Computed values

| Formula | System | Theory | Remark | Flat-lying to heaped or upright conversion energy [eV] |
|---|---|---|---|---|
| SiO₂(101)-supported W_3 (α-cristobalite phase, 2.4 –OSiMe3 and 2.4 –OH per nm² of surface) | no reaction with the surface | r²SCAN+rVV10 | this method missed its lab check; may include a change of the surface itself; an atom lies within the surface; rests on an intact structure that is metastable against reacting with the surface; the flat form isn't level | -0.07 |
| a 6-atom In cluster on Si(111), with one CH3 on each top Si atom | unreacted with the surface | HSE06+D3(BJ)//r²SCAN+rVV10 | the same calculation in r2SCAN+rVV10 missed its lab check; may include a change of the surface itself | -0.15 |
| Zn_6 cluster on the clean TaC(100) surface | no reaction with the surface | GGA-PBEsol | the same calculation in r2SCAN+rVV10 missed its lab check; a larger cell may hold a lower, longer shape | 0.15 |
| 6-atom Mg nucleus on an Ir(111) substrate | no reaction with the surface | GGA-PBEsol | the same calculation in r2SCAN+rVV10 missed its lab check | 1.26 |
| Nb_5 on hydroxylated monoclinic HfO₂(-111) (2.3 terminal, 2.3 bridging OH per nm²) | no reaction with the surface | rev-vdW-DF2 | the same calculation in r2SCAN+rVV10 missed its lab check; rests on an intact structure that is metastable against reacting with the surface; the flat form isn't level | -1.32 |
| 6-atom Sn nucleus on a Rh(111) substrate | no reaction with the surface | r²SCAN+rVV10 | this method missed its lab check; a larger cell may hold a lower, longer shape; the program warned about an electronic state; the slab's magnetism may be an artefact | 1.91 |
| a 5-atom Al cluster on monolayer MoSe2 | unreacted with the surface | GGA-PBEsol | the same calculation in r2SCAN+rVV10 missed its lab check | -0.29 |
| a 3-atom Sb cluster on monolayer 1T-SnS2 | unreacted with the surface | GGA-PBEsol | the same calculation in r2SCAN+rVV10 missed its lab check | 1.01 |
| Au_2 cluster on the clean RuAl(110) surface | no reaction with the surface | GGA-PBEsol | the same calculation in r2SCAN+rVV10 missed its lab check | 1.71 |
| a 2-atom Ir cluster on fluorinated α-Al2O3(0001), with 15.3 bridging F per nm² | unreacted with the surface | GGA-PBEsol | the same calculation in r2SCAN+rVV10 missed its lab check | -0.17 |
| 4-atom Zn cluster on the β-Si₃N₄(10-10) surface terminated by 4.5 NH₂ and 4.5 NH per nm² | no reaction with the surface | GGA-PBEsol | the same calculation in r2SCAN+rVV10 missed its lab check; may include a change of the surface itself | -0.75 |
| Zn_5 cluster adsorbed on a freestanding MoS₂ monolayer with a top-side S vacancy concentration of 1/16 | no reaction with the surface | GGA-PBEsol | the same calculation in r2SCAN+rVV10 missed its lab check; the flat form isn't level | -0.47 |
| Re_6 cluster on the clean ZrN(100) surface | no reaction with the surface | RPBE | the same calculation in r2SCAN+rVV10 missed its lab check; the program warned about an electronic state; the flat form isn't level | -0.83 |
| Co_3 cluster on the clean AlN(10-10) surface | no reaction with the surface | r²SCAN+rVV10 | this method missed its lab check | 1.36 |
| adsorbed niobium cluster of 5 atoms on single-layer WS₂ | no reaction with the surface | rev-vdW-DF2 | the same calculation in r2SCAN+rVV10 missed its lab check; the flat form isn't level | -1.58 |
| adsorbed titanium cluster of 3 atoms on single-layer MoTe₂ | no reaction with the surface | r²SCAN+rVV10 | this method missed its lab check | 1.45 |
| 6-atom Zn cluster on the clean buckled-dimer Ge(100)-p(2×2) surface | no reaction with the surface | rev-vdW-DF2 | the same calculation in r2SCAN+rVV10 missed its lab check; may include a change of the surface itself; an atom lies within the surface | 0.73 |
| a 6-atom Re cluster on bare MgO(100) | unreacted with the surface | rev-vdW-DF2 | the same calculation in r2SCAN+rVV10 missed its lab check | -3.35 |
| a 2-atom Pt cluster on monolayer 1T-PtSe2 | unreacted with the surface | r²SCAN+rVV10 | this method missed its lab check; rests on an intact structure that is metastable against reacting with the surface | 1.04 |
| a 5-atom Bi cluster on Pt(111) | unreacted with the surface | GGA-PBEsol | the same calculation in r2SCAN+rVV10 missed its lab check; a larger cell may hold a lower, longer shape | 2.14 |
| m-WO₃(001)-supported Co_3 cluster (bare support) | no reaction with the surface | r²SCAN+rVV10 | this method missed its lab check; may include a change of the surface itself; an atom lies within the surface | 0.62 |
| a 6-atom Mn cluster on bare NiAl(110) | unreacted with the surface | RPBE | the same calculation in r2SCAN+rVV10 missed its lab check; the program warned about an electronic state; its magnetic state differs between methods | 0.10 |
| Zn_3 cluster on the clean InP(110) surface | no reaction with the surface | r²SCAN+rVV10 | this method missed its lab check; may include a change of the surface itself | 0.70 |
| supported Sb_4 cluster on the θ-TaN(0001) surface with a complete NH layer in the next N positions | no reaction with the surface | RPBE | the same calculation in r2SCAN+rVV10 missed its lab check; an idealized termination | -1.58 |
| Mg_6 cluster on the clean RuO₂(110) surface | no reaction with the surface | r²SCAN+rVV10 | this method missed its lab check; a larger cell may hold a lower, longer shape; rests on an intact structure that is metastable against reacting with the surface; the slab's magnetism may be an artefact | 1.99 |
| Al_5 on clean C54 TiSi₂(001) | no reaction with the surface | GGA-PBEsol | the same calculation in r2SCAN+rVV10 missed its lab check; the thin slab distorts; the surface is metastable, as it has a lower form | 1.33 |
| Zn_6 cluster on the clean GaN(10-10) surface | no reaction with the surface | r²SCAN+rVV10 | this method missed its lab check; a larger cell may hold a lower, longer shape | 0.48 |
| a 6-atom In cluster on Mo(110), with half a layer of O in threefold hollows (2×1) | unreacted with the surface | GGA-PBEsol | the same calculation in r2SCAN+rVV10 missed its lab check; a larger cell may hold a lower, longer shape | 0.45 |
| Re_5 on clean β-Mo₂N(001) | no reaction with the surface | RPBE | the same calculation in r2SCAN+rVV10 missed its lab check; rests on an intact structure that is metastable against reacting with the surface | -1.20 |
| a 3-atom Mo cluster on bare IrO2(110) | unreacted with the surface | r²SCAN+rVV10 | this method missed its lab check; may include a change of the surface itself; rests on an intact structure that is metastable against reacting with the surface; the program warned about an electronic state; the thin slab distorts | 3.62 |
| cluster of 5 niobium atoms on the otherwise adsorbate-free (110) face of rutile TiO₂ | no reaction with the surface | GGA-PBEsol | the same calculation in r2SCAN+rVV10 missed its lab check; rests on an intact structure that is metastable against reacting with the surface; depends on the slab's thickness | -0.99 |
| a 5-atom Pd cluster on Ag(111) | unreacted with the surface | RPBE | the same calculation in r2SCAN+rVV10 missed its lab check; rests on an intact structure that is metastable against reacting with the surface | 0.60 |